First-principles data

ceria (CeO2) [Fm-3m], Re on Ce's site by r2SCAN with HSE06 band edges (remark: such peaks were too low in GaN) => PL peak position for radiative hole capture by the +2 charge state 1.60 eV